Computed values

MgVO3 (space group Pnma)
functional: r2SCAN+U
hole effective mass along the c axis: 2.9 m_0
hole effective mass along a: 3.9 m_0
b-axis hole effective mass: 8.5 m_0

TlPd2S3 (space group R-3m)
functional: r²SCAN
m* of holes parallel to the (001) plane: 2.3 m_0
hole effective mass along the c axis: 0.33 m_0

Ca2MgCl6 (space group C2/m)
functional: r2SCAN+rVV10
hole mass 6° off [10−1]: 0.79 m_0
effective hole mass along a direction tilted 24° from the normal to the a–b plane: 4.2 m_0
b-axis hole effective mass: 4.2 m_0

Ag3GeF7 (space group Cm)
functional: r²SCAN
mh at 3° to [001]: 2.3 m_0
b-axis hole effective mass: 8.3 m_0
hole effective mass at 3° from the a* axis: 21 m_0

NiV2(PO4)3 (space group P-1)
functional: r2SCAN+U
hole mass 4° off [101]: 3.8 m_0
hole mass 20° off [11−1]: 7.0 m_0
hole mass 19° off [1−10]: 13 m_0

C10H8AgN3O2 (space group P2/c)
functional: r2SCAN+rVV10
b-axis hole effective mass: 0.82 m_0
mh at 8° to [001]: 10 m_0

CsRb2CaF5 (space group Immm)
functional: r²SCAN
b-axis hole effective mass: 3.9 m_0
hole effective mass along a: 31 m_0
hole effective mass along the c axis: 50 m_0

Rb2AgSbS4 (space group P21/c)
functional: r2SCAN+rVV10
hole effective mass at 23° from the a* axis: 1.7 m_0
b-axis hole effective mass: 3.5 m_0
hole mass 3° off [10−1]: 6.3 m_0

CaCo2Mn4O12 (space group P1)
functional: r2SCAN+U+rVV10
effective hole mass mh along the reciprocal axis a*: 2.8 m_0
b-axis hole effective mass: 3.2 m_0

Cs2TiIBr5 (space group I4mm)
functional: r2SCAN+rVV10
m* of holes parallel to the (001) plane: 1.6 m_0
hole effective mass along the c axis: 0.75 m_0

Ca2Cu2ThS5 (space group C2/m)
functional: r²SCAN
b-axis hole effective mass: 1.2 m_0
valence-band hole effective mass at an angle of 2° to a: 1.5 m_0
effective hole mass along a direction tilted 2° from the normal to the a–b plane: 15 m_0

ZnSeBr (space group P2/m)
functional: r2SCAN+rVV10
b-axis hole effective mass: 0.26 m_0
hole mass 3° off [101]: 1.5 m_0
hole mass 5° off [10−1]: 4.4 m_0

Ni2In-type BaF2
functional: r²SCAN
m* of holes parallel to the (001) plane: 12 m_0
hole effective mass along the c axis: 1.4 m_0

Ba3NiTa2O9 (space group P-3m1)
functional: r2SCAN+U
m* of holes parallel to the (001) plane: 1.3 m_0
hole effective mass along the c axis: 1.4 m_0

K3La2HoTe6 (space group C2/m)
functional: r2SCAN+rVV10
hole effective mass along a: 0.52 m_0
b-axis hole effective mass: 0.52 m_0
hole effective mass mh* normal to the (001) plane: 2.4 m_0

RbGdMgSe3 (space group Cmcm)
functional: r2SCAN+rVV10
hole effective mass along a: 0.98 m_0
b-axis hole effective mass: 2.0 m_0
hole effective mass along the c axis: 11 m_0

C10H6Cl6N2Zn (space group P-4b2)
functional: r2SCAN+rVV10
hole effective mass along the c axis: 0.94 m_0

RbCo5S8 (space group C2/m)
functional: r²SCAN
hole mass 10° off [10−1]: 0.76 m_0
b-axis hole effective mass: 2.9 m_0
hole mass 30° off [101]: 9.4 m_0

Sr3Al2P4 (space group C2/c)
functional: r²SCAN
effective hole mass along a direction tilted 7° from the normal to the a–b plane: 0.23 m_0
b-axis hole effective mass: 0.97 m_0
valence-band hole effective mass at an angle of 7° to a: 1.6 m_0

CoSeO3·H2O (space group P21/c)
functional: r2SCAN+U+rVV10
hole effective mass along a: 2.0 m_0
b-axis hole effective mass: 4.2 m_0
hole effective mass mh* normal to the (001) plane: 46 m_0

C6HCl6N (space group Pbcm)
functional: r2SCAN+rVV10
b-axis hole effective mass: 1.3 m_0
hole effective mass along the c axis: 1.7 m_0

CaSn(PO4)2 (space group C2/m)
functional: r²SCAN
b-axis hole effective mass: 1.6 m_0
hole mass 16° off [10−1]: 1.7 m_0
hole mass 10° off [101]: 19 m_0

NaTlSO4 (space group P31c)
functional: r²SCAN
m* of holes parallel to the (001) plane: 10 m_0
hole effective mass along the c axis: 1.8 m_0

Ba2SeICl (space group P3m1)
functional: r2SCAN+rVV10
m* of holes parallel to the (001) plane: 5.3 m_0
hole effective mass along the c axis: 28 m_0